Computed values

Compound & Theory & Remark & Activation enthalpy ΔH‡ at 298 K for the singlet pathway from isolated reactants [kJ mol⁻¹] \\
\hline
gas-phase conversion of SiH$_{2}$I$_{2}$ to SiHCl$_{2}$SiHI$_{2}$ via silylation by SiH$_{2}$Cl$_{2}$ with release of H$_{2}$ & PBE0-D3(BJ)//ωB97X-D3(BJ) & not checked against measurements & 231.4 \\